Calculations on Na₂MgSi (No. 194) with r2SCAN yield an energy of formation of -0.09 eV/atom. With PBE, we obtain for Cu4TiSe4 (P-43m) a net moment of 0.00 μB/atom.